Calculations on LaAuZnBi2 (P3m1, No. 156) with DFT (r2SCAN) yield a crystal density of 9.108 g/cm^3, an average nearest-neighbor distance of 2.847 Å, an a-axis lattice constant of 4.756 Å, a lattice parameter c of 7.624 Å and a mean radius of the first coordination shell around the bismuth site of 3.023 Å.

With DFT (r2SCAN), we obtain for Sr3Cd2SnGe (Imm2, No. 44) a crystal density of 5.018 g/cm^3, an average nearest-neighbor distance of 3.037 Å, an a-axis lattice constant of 4.669 Å, a lattice parameter b of 4.843 Å, a lattice parameter c of 19.87 Å and a Cd-site bond length averaged over the 3 nearest neighbours of 2.756 Å.

With DFT (r2SCAN), we obtain for Al5GaAs5Se (P1, No. 1) a crystal density of 4.914 g/cm^3, an average nearest-neighbor distance of 2.596 Å, an a-axis lattice constant of 6.455 Å, a lattice parameter b of 6.468 Å, a lattice parameter c of 6.490 Å and a Ga-site bond length averaged over the 6 nearest neighbours of 2.702 Å.

With DFT (r2SCAN), we obtain for HgAg4As2 (R-3m, No. 166) a crystal density of 9.649 g/cm^3, an average nearest-neighbor distance of 2.744 Å, an a-axis lattice constant of 4.674 Å, a lattice parameter c of 21.34 Å and a Hg-site bond length averaged over the 14 nearest neighbours of 3.192 Å.

With DFT (PBEsol), we obtain for LiNi5 (R32, No. 155) (AFM stacking of FM (10-10) layers) a crystal density of 8.040 g/cm^3 and an average nearest-neighbor distance of 2.427 Å.

With DFT (r2SCAN), we obtain for Ca8Li6AlCd (Cmmm, No. 65) a crystal density of 1.737 g/cm^3, an average nearest-neighbor distance of 3.342 Å, an a-axis lattice constant of 7.889 Å, a lattice parameter b of 15.73 Å, a lattice parameter c of 7.729 Å and a Li-site bond length averaged over the 8 nearest neighbours of 3.410 Å.

With DFT (r2SCAN), we obtain for W6PtCu (P4/mmm, No. 123) a crystal density of 18.51 g/cm^3, an average nearest-neighbor distance of 2.760 Å, an a-axis lattice constant of 3.945 Å, a lattice parameter c of 7.849 Å and a Cu-site bond length averaged over the 12 nearest neighbours of 2.763 Å.

Calculations on Pd2CuIn (Fm-3m, No. 225) with DFT (r2SCAN) yield a crystal density of 10.59 g/cm^3, an average nearest-neighbor distance of 2.711 Å, an a-axis lattice constant of 6.261 Å and an In-site bond length averaged over the 8 nearest neighbours of 2.711 Å.